{"formula": "SnSi5C4Ge2", "sg": "#156", "xc": "DFT-r2SCAN", "lattice constant a [Å]": 3.402, "lattice constant c [Å]": 17.21, "density [g/cm³]": 4.354, "mean distance to the nearest neighbour [Å]": 1.979}
{"formula": "Ga2AlNP2", "sg": "#119", "xc": "DFT (LDA)", "hole mass (harmonic mean over directions) [m_e]": 0.255}
{"formula": "RuIr3Ga4", "sg": "#229", "xc": "DFT-HSE06", "remark": "doubtful: it includes the strain energy of another functional's geometry", "energy of formation [eV per atom]": -0.64}
{"formula": "Au2InSn3", "sg": "P-4m2", "xc": "DFT (LDA)", "energy of formation [eV per atom]": -0.12}
{"formula": "CoNiHg2", "sg": "#123", "xc": "DFT-HSE06", "net moment [μB per atom]": 0.44}
{"formula": "TaMo5", "sg": "#65", "xc": "HISS", "volume [Å³ per atom]": 15.7}
{"formula": "CoPtSe4", "sg": "#10", "case": "uniaxial strain ε = -1.5% along [010]", "xc": "rVV10", "lowest optical phonon at the zone centre (negative if imaginary) [cm⁻¹]": 106.4}
{"formula": "Ag3PtCu2Al2", "sg": "#69", "xc": "DFT-PBEsol", "remark": "doubtful: the cell and its end members may not have kept one structure", "energy of mixing from Pt2CuAl and Ag2CuAl in the P4/mmm structure [meV/atom]": 13.27}